single O vacancy near where Al2O3 meets the As-terminated (001) face of In0.5Ga0.5As, 1.8 Å into amorphous Al2O3 from interface 1, the upper As-terminated In0.5Ga0.5As(001) face against Al2O3, site bonded to 4 Al; HISS (remark: one site in one model; shallow levels aren't counted); thermodynamically stable charge state for all Fermi levels in the In0.5Ga0.5As gap: 0.00 e